With RPBE//r2SCAN+rVV10, we obtain for the reaction O-H* + O-La(C5H5)2* → (O)2La(C5H5)* + CpH (later ligand exchange; following O-H* + LaCp3 → O-La(C5H5)2* + CpH; the grafted La is bonded to one O and two OH of the surface) on hydroxylated (0001) slab of hexagonal La$_2$O$_3$ bearing 10.0 OH per square nanometer of surface (surface cell area 1.20 nm²) (remark: not checked against measurements) an energy change of reaction, final state = separated products of 0.45 eV, an energy of reaction to the separated products, best of the sites examined of 0.28 eV, a reaction energy ΔE before by-product desorption, products adsorbed of 0.79 eV and an energy needed to release the adsorbed product into the gas phase of -0.34 eV.
With DFT (r2SCAN), we obtain for a vanadium dopant on a Zn site in zincite (zinc oxide) (spin-polarized, total moment 1 μB at charge state +2 and 2 μB at charge state +1) (remark: such values missed their lab check) a reorganisation energy λ for q = +2, starting at the q = +1 equilibrium geometry of 0.92 eV, a dimensionless Huang–Rhys coupling constant S for the defect relaxing in charge state +2 from its charge +1 geometry of 17, an effective phonon frequency ħΩ for charge state +2 in the +2/+1 configuration coordinate diagram of 52 meV and an effective phonon frequency ħΩ for charge state +1 in the +2/+1 configuration coordinate diagram of 51 meV.
Calculations on a Co dopant on a Ti site in antiferrodistortive STO (charge -1, spin 2, about C1 symmetry, nucleus: Ti with 6 O at 1.87 to 2.04 Å, 3.88 Å from the atom with the most spin) with PBEsol on HSE06 geometries (remark: not checked against measurements; the ground state is unsure; some of the distortion may be the host's own) yield a nuclear quadrupole coupling constant C$_Q$ of ⁴⁷Ti of -12.9 MHz.
With optB88-vdW on rev-vdW-DF2 geometries, we obtain for an ordered monolayer of the sulfonic acid C18H38O3S (R-SO3H → RSO3* + ½ H2, R = octadecyl) on pristine Ir(111) (4.49 molecules/nm², 2 per cell) (remark: not checked against measurements; noisy by about 0.05 eV) a substrate work function before coating of 5.77 eV.